Calculations on the reaction WCl6* + SiI3* → WCl5* + SiClI3* on Si-terminated tetragonal WSi2(112) with harmonic transition-state theory on optB88-vdW//rev-vdW-DF2 (remark: the same calculation in rev-vdW-DF2 missed its lab check on barriers; an adsorbate has partly split; only an estimate, as no saddle converged; further bonds break past the saddle) yield a log10 of the reverse rate coefficient in s⁻¹ per surface site at 300 °C, for unit coverages of the reacting species of 0.1.

Calculations on the reaction SiH3SiH2* → SiH3* + SiH2* on Si-terminated Mo3Si(110) with harmonic transition-state theory on rev-vdW-DF2 (remark: this method missed its lab check on barriers) yield a log10 of the reverse rate coefficient in s⁻¹ per surface site at 300 °C, for unit coverages of the reacting species of 6.9.

With harmonic transition-state theory on rev-vdW-DF2, we obtain for the reaction Pt(CH3)2(Cp)* → Pt(CH3)2* + (Cp)* on Si-terminated PtSi(011) (axes b < a < c) (remark: this method missed its lab check on barriers; a pose with a barely broken bond is lower; the barrier may be far too high, as the path may not begin at the reactant's lowest pose) a log10 of the reverse rate coefficient in s⁻¹ per surface site at 300 °C, for unit coverages of the reacting species of 4.7.

Calculations on the reaction MoF6* → MoF5* + F* on Si-terminated tetragonal MoSi2(112) precovered with 16.9 Si per nm² (1.24 nm² cell) with harmonic transition-state theory on optB88-vdW//rev-vdW-DF2 (remark: the same calculation in rev-vdW-DF2 missed its lab check on clean surfaces' barriers; the surface itself rearranges; the layer rearranges into a lower form than its reference; an adsorbed state may be short-lived; a ligand has nearly left the adsorbed molecule; the layer has a lower arrangement that the search missed; counts from the reactant's rearranged layer; only an estimate, as no saddle converged; further bonds break past the saddle) yield a log10 of the reverse rate coefficient in s⁻¹ per surface site at 300 °C, for unit coverages of the reacting species of 7.0.

Calculations on the reaction IrCp(CO)2* → IrCp(CO)* + CO* on Ir(211) with harmonic transition-state theory on r²SCAN+rVV10//rev-vdW-DF2 (remark: the same calculation in rev-vdW-DF2 missed its lab check on barriers; it probably has a faster way to split) yield a log10 of the reverse rate coefficient in s⁻¹ per surface site at 300 °C, for unit coverages of the reacting species of 5.0 and a log10 of the probability of reaction per surface impingement from the gas at 300 °C of 0.0.

With harmonic transition-state theory on r²SCAN+rVV10//rev-vdW-DF2, we obtain for splitting of molecularly adsorbed I2 into 2 I adatoms on Al/Rh-terminated RhAl(110) (remark: the same calculation in rev-vdW-DF2 missed its lab check on barriers; no saddle, as the path falls straight to the products; a reactant or product has no intact minimum) a log10 of the reverse rate coefficient in s⁻¹ per surface site at 300 °C, for unit coverages of the reacting species of 2.6.

Calculations on SiClN(CH3)2(ads) → N(CH3)2(ads) + SiCl(ads) on RhSi(011) with Si termination, MnP structure type, axes b < a < c with harmonic transition-state theory on RPBE//rev-vdW-DF2 (remark: a lower minimum than the products' lies just after the saddle) yield a log10 of the reverse rate coefficient in s⁻¹ per surface site at 300 °C, for unit coverages of the reacting species of 9.7.

Calculations on the reaction CuI* + H* → Cu* + HI* on Al-terminated θ-CuAl2(001) with harmonic transition-state theory on rev-vdW-DF2 (remark: this method missed its lab check on barriers; the surface itself rearranges; a lower path, on which other bonds change too, may exist; only an estimate, as no saddle converged) yield a log10 of the reverse rate coefficient in s⁻¹ per surface site at 300 °C, for unit coverages of the reacting species of 11.7.

Calculations on the reaction TiCpCl3* + Al* → TiCpCl2* + AlCl* on Al-terminated Al3Ti(110) with harmonic transition-state theory on RPBE//rev-vdW-DF2 (remark: a lower path, on which other bonds change too, may exist) yield a log10 of the reverse rate coefficient in s⁻¹ per surface site at 300 °C, for unit coverages of the reacting species of -3.3.

With harmonic transition-state theory on r²SCAN+rVV10//rev-vdW-DF2, we obtain for the surface reaction Ta(CH3)2* + H* → Ta(CH3)* + CH4* on the Al-terminated Al3Ta(110) surface (remark: the same calculation in rev-vdW-DF2 missed its lab check on barriers) a log10 of the reverse rate coefficient in s⁻¹ per surface site at 300 °C, for unit coverages of the reacting species of 5.6.

With harmonic transition-state theory on r²SCAN+rVV10//rev-vdW-DF2, we obtain for the reaction Mo(CH2CHCH2)Cp(CO)* → Mo(CH2CHCH2)(Cp)* + CO* on Mo(111) (remark: the same calculation in rev-vdW-DF2 missed its lab check on barriers; a lower minimum than the products' lies just after the saddle) a log10 of the reverse rate coefficient in s⁻¹ per surface site at 300 °C, for unit coverages of the reacting species of 10.0.

Calculations on the reaction Ru(cymene)(tmm)* → Ru(CH2C(CH)CH2)(cymene)* + H* on Ru(0001) (cymene: p-cymene, tmm: trimethylenemethane) with harmonic transition-state theory on RPBE//rev-vdW-DF2 (remark: the path may rise further; only an estimate, as no saddle converged) yield a log10 of the reverse rate coefficient in s⁻¹ per surface site at 300 °C, for unit coverages of the reacting species of -12.7 and a log10 of the probability of reaction per surface impingement from the gas at 300 °C of -14.1.